According to GGA-PBEsol, Sr8Si3GeO16 (space group P1) has a Sr₂SiO₄–Sr₂GeO₄ mixing energy (P21/c endmembers as reference) of 2.842 meV per atom.